[diffusion Monte Carlo on cohesion (with LDA's fixed nodes, against r2SCAN+rVV10)] SiAs4Te8 (F-43m): correction by diffusion Monte Carlo to the cohesive energy = -0.18 eV per atom
[diffusion Monte Carlo on cohesion (with LDA's fixed nodes, against r2SCAN)] alpha-TeO2 (P41212): correction by diffusion Monte Carlo to the cohesive energy = -0.22 eV per atom
[diffusion Monte Carlo on cohesion (with LDA's fixed nodes, against r2SCAN)] MgSeO3 (Pnma): correction by diffusion Monte Carlo to the cohesive energy = -0.14 eV per atom
[diffusion Monte Carlo on cohesion (with LDA's fixed nodes, against r2SCAN)] triclinic Mg2B2O5: correction by diffusion Monte Carlo to the cohesive energy = -0.03 eV per atom
[diffusion Monte Carlo on cohesion (with LDA's fixed nodes, against r2SCAN)] SrKP (Pnma): correction by diffusion Monte Carlo to the cohesive energy = -0.08 eV per atom
[diffusion Monte Carlo on cohesion (with LDA's fixed nodes, against r2SCAN)] zinc-blende AlP: correction by diffusion Monte Carlo to the cohesive energy = 0.00 eV per atom
[diffusion Monte Carlo on cohesion (with LDA's fixed nodes, against r2SCAN+rVV10)] SrS2 (I4/mcm): correction by diffusion Monte Carlo to the cohesive energy = -0.21 eV per atom
[diffusion Monte Carlo on cohesion (with LDA's fixed nodes, against r2SCAN)] tetragonal SiS2 (I-42d): correction by diffusion Monte Carlo to the cohesive energy = -0.02 eV per atom
[diffusion Monte Carlo on cohesion (with LDA's fixed nodes, against r2SCAN)] wurtzite AlN (P63mc): correction by diffusion Monte Carlo to the cohesive energy = 0.01 eV per atom
[diffusion Monte Carlo on cohesion (with LDA's fixed nodes, against r2SCAN)] Sc2Ba9Si6O24 (R-3): correction by diffusion Monte Carlo to the cohesive energy = -0.09 eV per atom
[diffusion Monte Carlo on cohesion (with LDA's fixed nodes, against r2SCAN+rVV10)] AlSe (R3m): correction by diffusion Monte Carlo to the cohesive energy = -0.12 eV per atom
[diffusion Monte Carlo on cohesion (with LDA's fixed nodes, against r2SCAN)] Be2PN3 (Cmc21): correction by diffusion Monte Carlo to the cohesive energy = -0.07 eV per atom